First-principles data

We ran DD-RSH-CAM on chalcostibite CuSbS2 (Pnma) (-0.5% uniaxial strain along [001]) and found that its calculated band gap is 1.70 eV. As measured, unstrained CuSbS2 (Pnma) has a band gap of 1.5 eV (approximate).